Computed values

ωB97X-D3(BJ) gives the TS of the silylation Mo(CH2CHCH2)4(g) + SiH4(g) → Mo(CH2CHCH2)3(SiH3)(g) + CH3CHCH2(g) (singlet pathway) an imaginary frequency magnitude of 704 1/cm, a length of the extra molybdenum-hydrogen bond connecting the two reaction partners of 1.69 Å, a bond order (Mayer) of the additional Mo···H bonding interaction between the reactants of 0.46, a length of the extra carbon-silicon bond connecting the two reaction partners of 2.61 Å, a bond order (Mayer) of the additional C···Si bonding interaction between the reactants of 0.16 and a Hirshfeld charge of the first reactant fragment of 0.11 e.
ωB97X-D3(BJ) gives the transition state of the gas-phase abstraction SiH(CH3)3 + CF3 → Si(CH3)3 + CHF3 (doublet path) an imaginary frequency magnitude of 996 1/cm, a Hirshfeld charge of the first reactant fragment of 0.10 e and a sum of atomic spin populations over the first reactant of 0.40.
B3LYP-D4/C-PCM predicts that the third transition state in the aqueous cleavage of the In-O bond of In(OH)2(H2O)-OZn(OH)(H2O)2 (a cluster model of an oxide of In, Ga, Zn or Sn, such as IGZO or ITO) by HF2⁻ (3 further explicit waters, etchant at 1 mol/L, a path on which the metal first binds the new group; at this point: 2 H transfers) has an imaginary frequency magnitude of 1160 1/cm.
ωB97X-D3(BJ) predicts that the transition state for the gas-phase protolysis reaction SnCl4 + PH3 → Sn(PH2)Cl3 + HCl (singlet pathway) has an imaginary frequency magnitude of 1056 1/cm, a length of the extra chlorine-phosphorus bond connecting the two reaction partners of 2.98 Å, a bond order (Mayer) of the additional Cl···P bonding interaction between the reactants of 0.14 and a Hirshfeld charge of the first reactant fragment of -0.31 e.
ωB97X-D3(BJ) gives the transition state for the gas-phase protolysis reaction Ga(CH3)2(NH2) + NH3 → Ga(CH3)(NH2)2 + CH4 (singlet pathway) an imaginary frequency magnitude of 1569 1/cm, a length of the extra gallium-hydrogen bond connecting the two reaction partners of 1.88 Å, a bond order (Mayer) of the additional Ga···H bonding interaction between the reactants of 0.15 and a Hirshfeld charge of the first reactant fragment of -0.02 e.
ωB97X-D3(BJ) gives the transition state for the gas-phase protolysis reaction Ti(OH)2Br2 + H2O → Ti(OH)3Br + HBr (singlet pathway) an imaginary frequency magnitude of 655 1/cm and a Hirshfeld charge of the first reactant fragment of -0.07 e.
ωB97X-D3(BJ) predicts that the activated complex of the bimolecular gas-phase abstraction in which SiH2I2 and GeH3 react to form SiH2I and GeH3I (doublet reaction channel) has an imaginary frequency magnitude of 114 1/cm, a Hirshfeld charge of the first reactant fragment of -0.08 e and a sum of atomic spin populations over the first reactant of 0.65.
ωB97X-D3(BJ) predicts that the transition state of the gas-phase ligand exchange Ir(EtCp)(cod) + AlH3 → IrH(cod) + AlH2(EtCp) (singlet path, step 1 of 2; cod: 1,5-cyclooctadiene) has an imaginary frequency magnitude of 329 1/cm, a length of the extra iridium-aluminum bond connecting the two reaction partners of 2.99 Å, a bond order (Mayer) of the additional Ir···Al bonding interaction between the reactants of 0.19 and a Hirshfeld charge of the first reactant fragment of 0.25 e.
ωB97X-D3(BJ) gives the transition state of the gas-phase ligand exchange PtH(MeCp)(CH3)2 + AlH3 → PtH2(MeCp)(CH3) + AlH2(CH3) (singlet path, step 1 of 2) an imaginary frequency magnitude of 342 1/cm, a length of the extra platinum-aluminum bond connecting the two reaction partners of 2.75 Å, a bond order (Mayer) of the additional Pt···Al bonding interaction between the reactants of 0.25 and a Hirshfeld charge of the first reactant fragment of 0.25 e.
ωB97X-D3(BJ) gives the transition state for the gas-phase protolysis reaction RuClF4 + HCl → RuCl2F3 + HF (S = 3/2) an imaginary frequency magnitude of 734 1/cm, a Hirshfeld charge of the first reactant fragment of -0.08 e and a sum of atomic spin populations over the first reactant of 2.97.
ωB97X-D3(BJ) gives the transition state of the gas-phase protolysis Ni(Me-amd)2 + N2H4 → Ni(Me-amd)(NH2NH) + HMe-amd (singlet path; HMe-amd: N,N'-dimethylacetamidine, Me-amd: N,N'-dimethylacetamidinate) an imaginary frequency magnitude of 972 1/cm and a Hirshfeld charge of the first reactant fragment of 0.00 e.
ωB97X-D3(BJ) gives the TS of the silylation MoOCl3(g) + SiH2Cl2(g) → MoO(SiHCl2)Cl2(g) + HCl(g) (doublet reaction channel) an imaginary frequency magnitude of 707 1/cm, a length of the extra molybdenum-hydrogen bond connecting the two reaction partners of 1.94 Å, a bond order (Mayer) of the additional Mo···H bonding interaction between the reactants of 0.21, a Hirshfeld charge of the first reactant fragment of -0.02 e and a sum of atomic spin populations over the first reactant of 0.98.
ωB97X-D3(BJ) gives the transition structure for gas-phase ligand exchange, MoI4 + SiH3N(CH3)2 → Mo(N(CH3)2)I3 + SiH3I (along the triplet reaction path) an imaginary frequency magnitude of 90 1/cm, a Hirshfeld charge of the first reactant fragment of 0.02 e and a sum of atomic spin populations over the first reactant of 1.93.
ωB97X-D3(BJ) gives the transition state of the gas-phase oxidative addition Ir(CH2CHCH2)(CO)2 + CH3OH → IrH(CH2CHCH2)(CH3O)(CO)2 (singlet path) an imaginary frequency magnitude of 1301 1/cm and a Hirshfeld charge of the first reactant fragment of 0.13 e.
ωB97X-D3(BJ) gives the first-order saddle point along the gas-phase oxidative-addition pathway from Co(CO)3 + CH4 to CoH(CH3)(CO)3 (doublet reaction channel) an imaginary frequency magnitude of 565 1/cm, a Hirshfeld charge of the first reactant fragment of 0.10 e and a sum of atomic spin populations over the first reactant of 1.03.
ωB97X-D3(BJ) gives the gas-phase protonolysis TS for VCl4 + HN(CH3)2 → V(N(CH3)2)Cl3 + HCl (doublet reaction channel) an imaginary frequency magnitude of 865 1/cm, a Hirshfeld charge of the first reactant fragment of -0.25 e and a sum of atomic spin populations over the first reactant of 1.04.
ωB97X-D3(BJ) predicts that the transition structure for formation of WBr4Cl and BBrCl2 via gas-phase ligand exchange of WBr5 with BCl3 (doublet (S = 1/2) path, step 1 of 2) has an imaginary frequency magnitude of 116 1/cm, a Hirshfeld charge of the first reactant fragment of -0.05 e and a sum of atomic spin populations over the first reactant of 0.98.
ωB97X-D3(BJ) predicts that the first-order saddle point along the gas-phase oxidative-addition pathway from RuCl2(CO)2 + H2O to RuH(OH)Cl2(CO)2 (singlet pathway) has an imaginary frequency magnitude of 945 1/cm and a Hirshfeld charge of the first reactant fragment of 0.08 e.
ωB97X-D3(BJ) gives the transition state of the gas-phase protolysis Ta((CH3)3CN)(N(CH3)2)3 + (CH3)2NNH2 → Ta(CH3N(CH3)NH)((CH3)3CN)(N(CH3)2)2 + HN(CH3)2 (singlet pathway) an imaginary frequency magnitude of 1252 1/cm and a Hirshfeld charge of the first reactant fragment of -0.10 e.
ωB97X-D3(BJ) predicts that the first-order saddle point along the gas-phase oxidative-addition pathway from Pt(PF3)3 + HI to PtHI(PF3)3 (singlet pathway) has an imaginary frequency magnitude of 413 1/cm and a Hirshfeld charge of the first reactant fragment of -0.08 e.
ωB97X-D3(BJ) predicts that the TS of the silylation Ta(CH3O)5(g) + SiH4(g) → Ta(CH3O)4(SiH3)(g) + CH3OH(g) (singlet pathway) has an imaginary frequency magnitude of 1177 1/cm, a length of the extra tantalum-hydrogen bond connecting the two reaction partners of 2.11 Å, a bond order (Mayer) of the additional Ta···H bonding interaction between the reactants of 0.15 and a Hirshfeld charge of the first reactant fragment of 0.11 e.
ωB97X-D3(BJ) predicts that the transition structure for formation of Mo(CH3)4F2 and Al(CH3)2F via gas-phase ligand exchange of Mo(CH3)3F3 with Al(CH3)3 (singlet channel, step 2 out of 2) has an imaginary frequency magnitude of 80 1/cm and a Hirshfeld charge of the first reactant fragment of -0.14 e.
ωB97X-D3(BJ) predicts that the transition state for the gas-phase protolysis reaction W(CH3O)Br4 + CH3OH → W(CH3O)2Br3 + HBr (doublet reaction channel) has an imaginary frequency magnitude of 629 1/cm, a Hirshfeld charge of the first reactant fragment of -0.06 e and a sum of atomic spin populations over the first reactant of 0.99.
ωB97X-D3(BJ) gives the transition state for the gas-phase protolysis reaction SnCl2 + HI → SnClI + HCl (singlet pathway) an imaginary frequency magnitude of 411 1/cm and a Hirshfeld charge of the first reactant fragment of -0.06 e.